We ran HSE06 hybrid DFT on the H–O complex (H_i–O_i) in c-In2O3 (lowest-energy configuration for each charge state) (remark: not checked against measurements) and found that its minimum principal component of the elastic dipole tensor, charge state -1, Fermi level at the valence band maximum (positive for expansion) is 8.1 eV, its middle eigenvalue of the elastic dipole tensor, charge state -1, EF at the valence band maximum (positive for lattice expansion) is 15.3 eV and its largest elastic dipole eigenvalue at charge -1, Fermi energy at the valence-band maximum (positive if the lattice expands) is 15.3 eV. We ran PBE0-D3(BJ)//ωB97X-D3(BJ) on the gas-phase DEA pathway from GeCl3(NC4H8) to the fragment anion NC4H8⁻ and its neutral counterpart GeCl3 (ligand: pyrrolidino) (remark: not checked against measurements) and found that its thermodynamic threshold energy at 0 K is 2.46 eV. We ran LDA on r2SCAN+rVV10 geometries on an isolated slab with 6 metal-atom layers built from bulk ferroelectric Pca21 Hf0.5Zr0.5O2 in the (011) orientation (c-axis polarization, alternating hafnium and zirconium planes, uptake of 3 H2O per face, negative face gaining 1 H⁺ from the positive face, both per 37 Å² cell) (remark: not checked against measurements; some molecules are loosely bound and turn easily; sensitive to the arrangement of H) and found that its vacuum level of the positively polarized surface relative to the negatively polarized surface is -0.37 eV. We ran HSE06 ΔSCF on r2SCAN+rVV10 geometries on a C atom (in C2H5Zn; bonded to 3 H and C) of reacted ZnEt2 (split into C2H5Zn (on O) and C2H5 (on In)) on bare amorphous InGaZnO4 (coverage 0.86 per nm²) (remark: not checked against measurements; one small patch, and a learned potential made the glass; other products may be lower) and found that its core-level C 1s binding-energy shift (relative to C bonded to 3 H and C in gaseous ZnEt2) is -0.75 eV. When the gas-phase reaction HfCl4 + Si(OH)(NH2)3 → Hf(OSi(NH2)3)Cl3 + HCl (second reactant: a molecular model of a silanol on nitride; surface modeled: silicon nitride) is calculated with PW6B95-D3(BJ)//ωB97X-D3(BJ) (remark: not checked against measurements; the saddle lies below the separated products; another of the model's groups binds in the highest saddle, which may lie too low), the activation enthalpy at 298 K relative to the separated reactants on the singlet surface is -51.6 kJ/mol. We ran ωB97M-V/C-PCM//B3LYP-D4 on the aqueous cleavage of the Ge-Si bond of Ge(OSiH3)3-SiH3 (a cluster model of SiGe under its native oxide) by HF (extra explicit H2O: 3, etchant: 1 mol/L, pathway: direct, no adduct) (remark: this method missed its lab check; ωB97M-V's barriers for Ge and SiGe are far above those from measured etch rates) and found that its overall free-energy barrier ΔG‡ (25 °C, largest climb from the reactants or any earlier minimum) is 200.2 kJ/mol and its log₁₀(k_TST/s⁻¹) per bond (25 °C, [etchant] = 1 M) is -22.3. When the Hf(OH)3-NH2 + H2O reaction (aq, Hf–N cleavage, cluster model of oxidized Hf nitride surface) (hydrolysis in pure H₂O, 3 explicit waters in addition to the reactants) is calculated with PBE0-D3(BJ)/SMD//B3LYP-D4 (remark: this method missed its lab check; the change with temperature is unreliable; the metal has fewer neighbors than in many solids, so may react far more easily than its film; the metal may hold too few waters; ωB97M-V's barriers on metals are below measured ones), the log10 of the reaction rate per bond in 1/s from the Eyring equation for pure water at 80 °C is 5.4 and the log10 of the reaction rate per bond in 1/s from the Eyring equation for pure water at 160 °C is 6.7. When the reaction Ru(cymene)(tmm)* → Ru(tmm)* + cymene* on Ru(0001) (cymene: p-cymene, tmm: trimethylenemethane) is calculated with RPBE//rev-vdW-DF2 (remark: DFT didn't follow the whole path; the saddle is mainly another motion than the bond's breaking; the reactant is unbound in this method, so this means little), the transition-state energy relative to the adsorbed reactant is 0.69 eV. When a C atom (bonded to 3 H and C; one of 6 alike) of gaseous tris(acetylacetonato)gallium (Ga(acac)3) (isolated molecule) is calculated with HSE06 ΔSCF on r2SCAN+rVV10 geometries (remark: its lab check passed, but lacked some of these elements), the vacuum-referenced C 1s core-level binding energy calibrated against one experimental peak is 290.47 eV and the ΔEB(C 1s) relative to C bound to 4 H in CH4(g) is -0.37 eV. When gaseous Co(PF3)3 (name: tris(trifluorophosphine)cobalt) is calculated with ωB97M-V//ωB97X-D3(BJ) (remark: not checked against measurements; the double hybrid and the other functionals disagree), the EA_v is 1.36 eV, the adiabatic electron affinity (EA_a) is 2.17 eV and the anion VDE is 3.26 eV. We ran HSE06 on r2SCAN+rVV10 geometries on antipolar o-HfO2 (Pbca) with 3.12% Mg cation substitution compensated by 1.56% vacancies on the O sublattice (σ = 0, single SQS configuration, Hf31MgO63) (remark: not checked against measurements) and found that its ΔE vs. Pca2_1 is -10.4 meV per formula unit. We ran DFT (PBEsol) on (Zn, Si)-codoped w-GaN with Zn on 25% and Si on 25% of cation sites (single-domain, fully relaxed Ga24Zn12Si12N48 supercell, one special quasi-random structure) (remark: not checked against measurements) and found that its stiffness coefficient C11 is 335 GPa, its stiffness coefficient C12 is 128 GPa, its stiffness coefficient C13 is 100 GPa, its stiffness coefficient C33 is 380 GPa and its stiffness coefficient C44 is 90 GPa. We ran transition-state theory on HSE06-D3(BJ)//r2SCAN+rVV10 on MoCl5 adsorbed on a full inhibitor layer of (dimethylamino)trimethylsilane (bound by SiMe3(NMe2) + H* → SiC3H9* + C2H7N; 2.8 per nm²), less one molecule per cell, on Cu2O(100) with 5.6 bridging OH per nm² (a model of copper's native oxide) (1.43 nm² cell) (remark: not checked against measurements; its electronic state is in doubt; with estimated vibrations) and found that its Arrhenius activation energy of molecular desorption at 400 °C is 2.14 eV, its lg(k_des/s⁻¹), molecular desorption, T = 250 °C is -4.1, its lg(k_des/s⁻¹), molecular desorption, T = 400 °C is 0.6 and its lg(k_des/s⁻¹), molecular desorption, T = 550 °C is 3.5. We ran ωB97X-D3(BJ) on gaseous In(OAc) (name: (acetato)indium) and found that its In–O distance (center to ligand) is 2.325 Å and its angle between two In–O bonds is 57 °. When (Zn, Si)-codoped w-AlN with Zn on 16.7% and Si on 16.7% of cation sites ((0001) film, equibiaxial strain +1%, one SQS realization, cell contents Al32Zn8Si8N48) is calculated with DFT (PBEsol) (remark: not checked against measurements), the ε⊥(0) relative to c at fixed strain is 9.32 and the ε∥(0) for E ∥ c at fixed strain is 10.55. When the (10-11) surface of Ti5Si3 (P6_3/mcm, No. 193) (outer planes as cut: Si/Ti/TiSi/Ti at depths of 0.0/0.1/0.4/0.8 Å) is calculated with RPBE//rev-vdW-DF2 (remark: not checked against measurements), the surface formation energy (at mid-range chemical potentials) is 2.1 J/m2. When the reaction Al* + 3 F* + HCOOH(g) → Al vacancy + AlF2(HCOO)(g) + HF(g) at a top Al atom (originally bonded to 4 F and 2 O) on a-AlOF (reconstructed surface, 1.39 nm² cell) is calculated with ωB97M-V//r2SCAN+rVV10 (remark: r2SCAN+rVV10 missed its lab check on which materials etch; one site of one small amorphous model), the ΔE_overall per atom removed is 5.06 eV. We ran r2SCAN+rVV10 on H2S adsorbed on bare rutile TiO2(110) (coverage 0.87 per nm², intact) and found that its shortest bond length between an S atom of the adsorbate and an Ti atom of the surface is 2.71 Å, its shortest hydrogen bond donated by the adsorbate's S-H group, H···O distance is 2.13 Å and its largest-magnitude change in S-H bond length on adsorption (signed) is 0.014 Å. We ran r2SCAN+rVV10 on tetragonal (P42/nmc) ZrO2 with Pb on 6.25% of the cation sites and compensating vacancies on 3.12% of the O sites (stress-free, one quasi-random Zr30Pb2O62 cell) (remark: this method missed its lab check) and found that its average clamped static dielectric constant is 36.8, its lowest principal static dielectric constant at constant strain is 32.1, its median principal value of the static relative permittivity tensor, constant strain is 33.3 and its highest principal component of the static clamped-strain permittivity is 45.0. We ran rev-vdW-DF2 on Si on S's site in free-standing monolayer 1T-HfS2 (remark: a lower bound, as the guest's own compounds aren't counted; not checked against measurements) and found that its neutral defect formation energy (Hf-rich, Si from diamond-structure Si) is 2.55 eV and its neutral defect formation energy (S-rich, Si from diamond-structure Si) is 4.91 eV. We ran HSE06-D3//r2SCAN+rVV10 on pyrrole adsorbed on fluorinated α-Al2O3(0001), with 15.3 bridging F per nm² (associative (non-dissociative) adsorption at 0.73 nm⁻²) (remark: not checked against measurements) and found that its adsorption energy (negative if bound) is -0.39 eV. When a Co dopant on a Zn site (Co_Zn) in ZnO (lowest-energy configuration for each charge state) is calculated with HSE06 hybrid DFT (remark: not checked against measurements), the defect relaxation volume for q = 0 is 0.2 Å3, the formation energy sensitivity to equibiaxial tensile strain in the (001) plane for the defect with charge 0, ∂E_form/∂ε is -3 meV/% and the strain derivative of the defect formation energy under uniaxial tension along [100], charge state 0 is -1 meV/%. When a free-standing (-101) slab of monoclinic (P21/c) ZrO2 with 4 cation layers (pristine surface) is calculated with PBEsol on r2SCAN+rVV10 geometries (remark: not checked against measurements; the film left that phase as it relaxed, and what it became depends on the search), the surface excess energy per unit area relative to the parent crystal, averaged over both sides is 1.249 J/m2, the E − E(bulk monoclinic P21/c) is 689.3 meV per cation and the abs. face-to-face vacuum-level offset is 0.00 eV. We ran HSE06 ΔSCF on r2SCAN+rVV10 geometries on a C atom (in C4H8O; bonded to 2 H and 2 C; one of 2 alike) of reacted butanal (turned into C5H11O (with CH3 from the slab, on Si)) on a-SiO2 with CH3 bonded to surface Si at 4.1 groups/nm² (adsorbate coverage of 0.69 per nm²) (remark: its lab check passed, but had no case like this; one small patch, and a learned potential made the glass; other products may be lower) and found that its BE(C 1s) relative to E_vac of the surface prior to adsorption (single-line experimental calibration) is 289.42 eV. When a Se dopant on an O site (Se_O) in monoclinic HfO2 (P2_1/c, No. 14) (Wyckoff position 4e, coordinated by 3 Hf and 1 O at an average distance of 2.19 Å) is calculated with DD-RSH-CAM (remark: a further charge may be stable), the highest thermodynamically stable charge state is 6 e and the q_min (lowest stable charge state) is -2 e. When single Li atom on freestanding pristine monolayer PtSe2 in the 1T phase is calculated with r2SCAN+rVV10 (remark: not checked against measurements), the permeation barrier across the sheet, referenced to the landing site is 1.87 eV. We ran r2SCAN+rVV10 on the reaction Ge2H5* → GeH* + GeH4(g) (elimination from an adsorbed fragment; the group's GeH3 leaves with one of its own H atoms) at two bonded surface atoms (Ge-Ge2H5 and Ge-H) on otherwise H-covered Si(110) (1.25 nm² cell) (remark: the saddle covers only part of the step) and found that its TS distance between the Ge and H atoms that become bonded is 2.00 Å, its d(Ge–Ge) at the TS (bond cleaved) is 2.71 Å, its TS bond length of the Ge–H bond that is cleaved is 1.59 Å and its lower bound on the imaginary mode frequency at the first-order saddle point is 430 cm⁻¹. We ran ωB97M-V//ωB97X-D3(BJ) on the dissociation of gaseous AlCl into Al and Cl atoms (remark: not checked against measurements) and found that its BDE(0 K) is 5.30 eV. When an O atom (bonded to 2 Si at 1.61 Å with an angle of 134°; 2.7 Å into the amorphous SiO2 from the interface) in a stack of SiO2/Si(001) (biaxial strain: 1.5%, compressive) is calculated with HSE06 hybrid DFT (remark: one small model of the interface), the q_O (IAO, ground state) is -0.93 e. When antipolar orthorhombic (Pbca) Hf0.5Zr0.5O2 with Nb on 6.25% of the cation sites and N on 3.12% of the anion sites (stress-free, one quasi-random Hf15Zr15Nb2O62N2 cell) is calculated with DFT-LDA (remark: not checked against measurements), the short lattice constant of the pseudocubic cell is 4.961 Å, the pseudocubic lattice parameter bpc, with apc ≤ bpc ≤ cpc is 5.014 Å and the longest pseudocubic lattice parameter is 5.187 Å. We ran transition-state theory on r2SCAN+rVV10 on the etch step H2O2(g) → H2O (near the surface, with no covalent bond to it) + O (on its neighbour Si and the site's own Si), with the surface's Si-Si (the named bond) parted (the first reaction of H2O2 near the Si-Si back bond of (*Si)2SiF2; once the site has reacted with 1 HF) on Si(111), with one H on each top Si atom (1.15 nm² cell) (remark: this method missed its lab check on barriers; another bond may react more easily) and found that its log10 of the gas-surface reaction rate per open site in s⁻¹ at 1 Torr and 25 °C, gas phase as the initial state is 1.3, its log10 of the gas-surface reaction rate per open site in s⁻¹ at 1 Torr and 250 °C, gas phase as the initial state is 1.4, its log10 of the gas-surface reaction rate per open site in s⁻¹ at 1 Torr and 600 °C, gas phase as the initial state is 1.7, its log10 of the rate constant (s⁻¹) from the adsorbed state at 25 °C is 6.8, its log10 of the rate constant (s⁻¹) from the adsorbed state at 250 °C is 8.8 and its log10 of the rate constant (s⁻¹) from the adsorbed state at 600 °C is 9.9. We ran r2SCAN with HSE06 band edges on interstitial K in CuAu-ordered GaAlAs2 (P-4m2) (an ordered alloy, with the pure elements as reservoirs) (remark: a lower state may be missing; not checked against measurements) and found that its defect formation energy with EF halfway between the VBM and CBM is 2.60 eV and its energetically most favorable charge state, Fermi level halfway between VBM and CBM is 1 e.